DFT results

compound & space group & case & functional & remark & E$_{f}$ [eV] \\
\hline
H₆LiRb₂Rh & P3̄m1 & neutral Li vacancy (VLi), 60-atom host supercell, chemical potentials taken from the elemental phases & LDA & doubtful: it includes the strain energy of another functional's geometry & 3.66 \\